Computed values

We ran DFT-r2SCAN on CePtH$_{5}$ (Imm2, no. 44) and found that its m$_{e}$*[100] is 0.55 m0, its b-axis electron effective mass is 0.63 m0 and its c-axis electron effective mass is 2.0 m0. When FrLi$_{3}$Cl$_{4}$ (Cmcm, no. 63) is calculated with DFT-r2SCAN, the c-axis electron effective mass is 0.43 m0, the m$_{e}$*[100] is 0.43 m0 and the b-axis electron effective mass is 0.45 m0. When NaAg$_{2}$SbS$_{4}$ (I-42m, no. 121) is calculated with r²SCAN+rVV10, the in-plane electron effective mass m*$_{ab}$ is 0.28 m0 and the c-axis electron effective mass is 0.22 m0. When C$_{7}$H$_{13}$Cl$_{2}$N$_{3}$OPt (P-1, no. 2) is calculated with r²SCAN+rVV10, the conduction-band effective mass at 21° from [101] is 2.8 m0 and the conduction-band effective mass at 2° from [10−1] is 5.3 m0. When RbAgNpCl$_{6}$ (P-31c, no. 163) is calculated with r²SCAN+rVV10, the in-plane electron effective mass m*$_{ab}$ is 38 m0 and the c-axis electron effective mass is 24 m0. We ran r²SCAN+rVV10 on RbHgICl$_{2}$ (Pmmn, no. 59) and found that its c-axis electron effective mass is 0.49 m0, its b-axis electron effective mass is 0.54 m0 and its m$_{e}$*[100] is 0.94 m0. We ran r²SCAN+rVV10 on Pb$_{6}$MoO$_{6}$(BO$_{3}$)$_{2}$ (Cmcm, no. 63) and found that its c-axis electron effective mass is 0.65 m0, its b-axis electron effective mass is 0.98 m0 and its m$_{e}$*[100] is 1.1 m0. We ran r²SCAN+rVV10 on EuY2Se4 (Pnma) and found that its b-axis electron effective mass is 0.33 m0, its c-axis electron effective mass is 0.74 m0 and its m$_{e}$*[100] is 1.5 m0. When TlCu(SeO4)(OH) (P21/m) is calculated with DFT-r2SCAN, the b-axis electron effective mass is 2.0 m0, the conduction-band effective mass at 4° from [101] is 16 m0 and the effective mass m$_{n}$* for electrons 27° away from the a axis is 45 m0. We ran DFT-r2SCAN on Li$_{2}$SrAsH (Cmcm, no. 63) and found that its m$_{e}$*[100] is 0.62 m0, its c-axis electron effective mass is 0.67 m0 and its b-axis electron effective mass is 1.6 m0. When Zn$_{4}$MnTe$_{5}$ (P3m1, no. 156) is calculated with r²SCAN+rVV10, the in-plane electron effective mass m*$_{ab}$ is 3.1 m0 and the c-axis electron effective mass is 44 m0. When La$_{2}$ThSe$_{5}$ (Pnma, no. 62) is calculated with r²SCAN+rVV10, the b-axis electron effective mass is 0.63 m0, the m$_{e}$*[100] is 0.77 m0 and the c-axis electron effective mass is 1.1 m0.